Simulation summary

DFT (r2SCAN) gives FeNiSb4 (P2/m) a bulk elastic modulus of 82 GPa.
r2SCAN+SOC gives Ni4IrPt3 (C2/m) a magnetocrystalline anisotropy constant of 13.4 MJ/m³, an E_MCA of 1.7 meV per magnetic atom, an anisotropy field B_a of 55 T, a magnetic hardness parameter κ of 6.68, a theoretical maximum energy product of 75 kJ/m³ and a spin magnetization of 0.61 T.
DFT (r2SCAN) predicts that NiPd4Au (Pmmm) has a ρλ along the worst axis of 12.6 ×10⁻¹⁶ Ω m² and a degree of spin polarization of the current of 31 %.
r2SCAN shifted to the HSE06 gap predicts that Na3Sc2TcO6 (C2/m) has a RI at 589 nm (close to the ab-plane normal) of 1.90, a principal refractive index at 589 nm (3° from a) of 2.09 and a refractive index along the b axis at 589 nm of 2.17.
r2SCAN+rVV10 predicts that C13H8N4S4 (C2/c) has a formation energy per atom of 0.19 eV atom⁻¹.
r2SCAN+rVV10 shifted to the HSE06 gap predicts that Tl5At2F3 (C2/m) has a computed excess of the optical onset over the energy gap of 0.56 eV, a direct absorption edge (α = 10 μm⁻¹) of 2.92 eV, an optical absorption coefficient for vertical transitions at a wavelength of 589 nm of 0.00 per μm and a photovoltaic efficiency limit of a 0.5 μm film from direct optical transitions of 6.6 %.
DFT (r2SCAN) gives Ba2Au3Sn6 (P-62m) an intraband plasma frequency of 2.98 eV, a Fermi velocity v_F (rms) of 5.50 ×10⁵ m/s, a ρ·λ of 34.0 ×10⁻¹⁶ Ω m², a lowest free-carrier plasma energy of 2.70 eV, a max. plasma freq. of 3.47 eV and a ρλ product along the best axis of 25.5 ×10⁻¹⁶ Ω m².
r2SCAN+U predicts that NaFe(SeO4)2 (C2/m) has a bulk elastic modulus of 40 GPa.
DFT (r2SCAN) predicts that Ta4Mn3Fe (Pmmm) has a Fe spin moment magnitude (with SOC) of 1.44 μB and a net spin magnetisation including spin-orbit coupling of 0.91 μB per formula unit.
r2SCAN+rVV10 predicts that Rb2AgPuCl6 (I4/m) has a nearest-neighbour bond length d(Ag–Cl) of 2.67 Å, a nearest-neighbour bond length d(Pu–Cl) of 2.70 Å and a nearest-neighbour bond length d(Rb–Cl) of 3.34 Å.
r2SCAN+U gives FeTiMoO6 (P4_2nm) a magnetic moment of 0.00 μB per atom.
hybrid DFT (HSE06) predicts that Re3As7 (Im-3m) has a bandgap calculated with spin–orbit coupling (SOC) of 0.00 eV.